CoNi2Si5V [Imm2], (100) surface plane, film 3.8 angstroms in thickness | LDA | N(E) within ~0.2 eV of EF 0.601 states/eV per atom
akimotoite (MgO3Si) [R-3], Fe-for-Si substitution, 12.5% Fe substitution | HSE | total magnetic moment per cell 2 Bohr magnetons | largest atomic spin magnetic moment 2.053 Bohr magnetons
ZrTi2SnSe8, neutral Se vacancy (next to 1 Sn and 2 Ti) in a sheet, 24-atom cell | r²SCAN (remark: doubtful) | ionization energy 5.82 eV
HfAu5Ag2 [Fmmm] | GGA-PBEsol | theoretical energy band gap 0.00 eV
Pt4V [I4/m], (110) surface plane, film 8.7 angstroms in thickness | r²SCAN | electron work function 5.04 eV
RhRu3 [Imm2], (100) surface plane, film 8.1 angstroms in thickness | SOGGA | theoretical energy band gap 0.00 eV
AlMo [Fd-3m], (001) surface plane, film 9.3 angstroms in thickness | r²SCAN | electron work function 3.98 eV
Au4In7Mg [Fd-3m], large pair separation | HSE | N(E) within ~0.4 eV of EF 0.279 states/eV per atom
Ag3Cu7 [Pmmm] | GGA-PBEsol | theoretical energy band gap 0.00 eV
HfZrCuSi4 [Cmcm], (001) surface, 7.3 Å film | r²SCAN | surface formation energy 1.84 J/m²
PtNiGe2 [P21/m], (010) surface, 5.4 Å film | r²SCAN | theoretical energy band gap 0.00 eV
C3MoY3 [Cmcm], neutral Y monovacancy (site 2 of 2), 28 atoms/cell | r²SCAN+rVV10 | N(E) within ~0.4 eV of EF 0.264 states/eV per atom